DFT results

DFT (PBEsol) predicts that HgZnSSe in P3m1 has an atomic volume of 23.9 A^3/atom.
DFT (PBE) gives a neutral Te-on-Mo antisite defect (Te(Mo)) in HfMoSe3Te in P3m1 (supercell of 24 atoms) a density of states within about 0.4 eV of the Fermi energy of 0.551 states/eV per atom.